Calculated properties

Na5Mn4O10 (P1); r2SCAN+U; formation enthalpy: -1.89 eV/atom
GaAl(PO4)2 (C2); r²SCAN; volume per atom: 14.3 Å^3/atom
MgFe2Cr3O8 (R-3m); PBE+U; calculated VBM–CBM gap: 0.95 eV
Ba3Ce4O9 (No. 146); r²SCAN; modulus of rigidity (G): 36 GPa; E: 94 GPa
CaRhSi (P213); r²SCAN; volume per atom: 20.9 Å^3/atom
BaMg4Si3 (No. 123); r²SCAN; formation enthalpy: -0.34 eV/atom
CsRaCl3 (Pnma); r2SCAN+rVV10; formation enthalpy: -2.68 eV/atom
CaMgRhH5 (No. 105); r²SCAN; volume per atom: 10.5 Å^3/atom
AgCd2InSe4 (No. 112); r2SCAN+rVV10; calculated VBM–CBM gap: 0.55 eV
PrMn2O5 (Pbam); r2SCAN+U; formation enthalpy: -2.60 eV/atom
ordered Ba0.5Ca0.5S (No. 166); r2SCAN+rVV10; density: 3.65 g/cm3; decomposition energy (negative if stable): 50 meV per atom; cohesive energy per atom: 5.07 eV/atom
NbMoO4 (No. 65); r2SCAN+U; density: 5.85 g/cm3
Pt8Ga3Ge (No. 6); r²SCAN; net magnetization: 0.00 μB/atom
YbTaON2 (No. 62); r²SCAN; formation enthalpy: -1.99 eV/atom
K3FeF6 (No. 225); r2SCAN+U; volume per atom: 17.0 Å^3/atom
NaCuTiSe3 (Cmcm); r²SCAN; formation enthalpy: -1.06 eV/atom